DFT results

At the r²SCAN level, HfWOs (space group Cmcm) shows a volumetric mass density of 17.61 g/cm3, an energy above the lowest-energy combination of other phases of 159 meV atom⁻¹, a cohesive energy (E_coh) of 7.84 eV/atom and a DOS at the Fermi level of 0.64 per eV per atom.
According to GGA-PBE, RbAuCl₃ (space group I4/mmm, #139) has a volumetric mass density of 4.13 g/cm3, an energy above the lowest-energy combination of other phases of 12 meV atom⁻¹ and a cohesive energy (E_coh) of 2.68 eV/atom.
According to r2SCAN+rVV10, RbMnFeS3 (space group C2221) has a volumetric mass density of 3.39 g/cm3, an energy above the lowest-energy combination of other phases of 32 meV atom⁻¹ and a cohesive energy (E_coh) of 4.11 eV/atom.
According to r2SCAN+U+rVV10, Ag₃FeCl₆ (space group P2₁/c, #14) has a volumetric mass density of 4.66 g/cm3 and an energy above the lowest-energy combination of other phases of 7 meV atom⁻¹.
At the r2SCAN+U level, SrMnFe₃O₇ (space group Cc, #9) shows a volumetric mass density of 4.52 g/cm3 and an energy above the lowest-energy combination of other phases of 31 meV atom⁻¹.
According to r2SCAN+U, Mn(PF6)F (space group Imma) has a volumetric mass density of 2.90 g/cm3 and an energy above the lowest-energy combination of other phases of 14 meV atom⁻¹.
According to GGA-PBE, MgZn2-type ScRe₂ has a volumetric mass density of 13.31 g/cm3, an energy above the lowest-energy combination of other phases of -160 meV atom⁻¹, a cohesive energy (E_coh) of 6.94 eV/atom and a DOS at the Fermi level of 0.75 per eV per atom.
According to r2SCAN+rVV10, BaFe₂O₄·H₂O (space group Cm, #8) has a volumetric mass density of 4.60 g/cm3 and a cohesive energy (E_coh) of 4.94 eV/atom.
At the r2SCAN+rVV10 level, TlLaO₂ (space group R3̄m, #166) shows a volumetric mass density of 8.20 g/cm3, an energy above the lowest-energy combination of other phases of 114 meV atom⁻¹ and a cohesive energy (E_coh) of 5.53 eV/atom.
According to r²SCAN, LaHg (space group Cmcm, #63) has a volumetric mass density of 9.24 g/cm3, an energy above the lowest-energy combination of other phases of 24 meV atom⁻¹, a cohesive energy (E_coh) of 2.75 eV/atom and a DOS at the Fermi level of 0.83 per eV per atom.
According to GGA-PBEsol, K2O3(ClO4) (space group Pmn21) has a volumetric mass density of 2.19 g/cm3.
According to r2SCAN+U, Cs₃Co₃FeO₈ (space group P2, #3) has a volumetric mass density of 4.40 g/cm3.
At the GGA-PBE level, La2MnTiO6 (space group P21/c) shows a volumetric mass density of 6.13 g/cm3, an energy above the lowest-energy combination of other phases of 40 meV atom⁻¹ and a cohesive energy (E_coh) of 6.60 eV/atom.
At the GGA-PBE level, K2MnI6 (space group P21/c) shows a volumetric mass density of 4.05 g/cm3, an energy above the lowest-energy combination of other phases of 13 meV atom⁻¹ and a cohesive energy (E_coh) of 2.31 eV/atom.
According to r2SCAN+rVV10, PdF₄ (space group Fdd2, #43) has a volumetric mass density of 5.03 g/cm3, an energy above the lowest-energy combination of other phases of -106 meV atom⁻¹ and a cohesive energy (E_coh) of 2.99 eV/atom.
At the r²SCAN level, alpha-LiAlO2 (space group R-3m) shows a volumetric mass density of 3.42 g/cm3, an energy above the lowest-energy combination of other phases of -83 meV atom⁻¹ and a cohesive energy (E_coh) of 5.68 eV/atom. Measurements on it find a density of 3.4 g/cm³ (α, theoretical density).
At the GGA-PBE level, Pb3(AsO4)2 (space group Cm) shows a volumetric mass density of 7.11 g/cm3, an energy above the lowest-energy combination of other phases of 27 meV atom⁻¹ and a cohesive energy (E_coh) of 4.34 eV/atom. Experimentally, Pb3(AsO4)2 (phase not stated) has a density of 7.8 g/cm³.
At the r2SCAN+U level, VMoF₆ (space group R3̄, #148) shows a volumetric mass density of 4.11 g/cm3.
According to r²SCAN, UMnSi3 (space group I4mm) has a volumetric mass density of 7.79 g/cm3, a cohesive energy (E_coh) of 4.85 eV/atom and a DOS at the Fermi level of 0.702 per eV per atom.
At the r²SCAN level, HfNi₂B₂ (space group I4/mmm, #139) shows a volumetric mass density of 10.44 g/cm3, an energy above the lowest-energy combination of other phases of 32 meV atom⁻¹, a cohesive energy (E_coh) of 6.29 eV/atom and a DOS at the Fermi level of 0.50 per eV per atom.
At the r²SCAN level, Sm₃AuO₆ (space group P1̄, #2) shows a volumetric mass density of 8.52 g/cm3 and an energy above the lowest-energy combination of other phases of -10 meV atom⁻¹.
At the r2SCAN+rVV10 level, Rb₃Pt₂Sc₃S₁₀ (space group Cm, #8) shows a volumetric mass density of 4.07 g/cm3 and an energy above the lowest-energy combination of other phases of 28 meV atom⁻¹.
At the r²SCAN level, KCuMnF₆ (space group Pccm, #49) shows a volumetric mass density of 3.64 g/cm3, an energy above the lowest-energy combination of other phases of 34 meV atom⁻¹ and a cohesive energy (E_coh) of 4.05 eV/atom.
According to r²SCAN, MnHf₃N₄ (space group Pm3̄m, #221) has a volumetric mass density of 11.80 g/cm3, an energy above the lowest-energy combination of other phases of 6 meV atom⁻¹, a cohesive energy (E_coh) of 6.82 eV/atom and a DOS at the Fermi level of 0.18 per eV per atom.
According to r2SCAN+U, MoOF₂ (space group P2/m, #10) has a volumetric mass density of 3.96 g/cm3 and an energy above the lowest-energy combination of other phases of 65 meV atom⁻¹.
According to r2SCAN+U+rVV10, NaMnF₄ (space group P2₁/c, #14) has a volumetric mass density of 3.37 g/cm3 and an energy above the lowest-energy combination of other phases of -25 meV atom⁻¹.
At the optB86b-vdW level, HgSnF8 (space group Cmmm) shows a volumetric mass density of 5.18 g/cm3.
At the r2SCAN+U level, AgCuNiF₆ (space group Pc, #7) shows a volumetric mass density of 5.12 g/cm3, an energy above the lowest-energy combination of other phases of 38 meV atom⁻¹ and a DOS at the Fermi level of 0.11 per eV per atom.
According to r2SCAN+rVV10, Rb₂YBiS₄ (space group R3̄m, #166) has a volumetric mass density of 4.48 g/cm3, an energy above the lowest-energy combination of other phases of 4 meV atom⁻¹ and a cohesive energy (E_coh) of 4.16 eV/atom.
At the r2SCAN+U level, BaFe₄O₇ (space group P312, #149) shows a volumetric mass density of 4.91 g/cm3 and an energy above the lowest-energy combination of other phases of 8 meV atom⁻¹.
According to r2SCAN+U+rVV10, Mo₂OBr₄ (space group C2/m, #12) has a volumetric mass density of 5.02 g/cm3 and an energy above the lowest-energy combination of other phases of 155 meV atom⁻¹.
According to r2SCAN+rVV10, CsLa2I4Br (space group I4/mcm) (no spin) has a volumetric mass density of 5.43 g/cm3 and a cohesive energy (E_coh) of 3.82 eV/atom.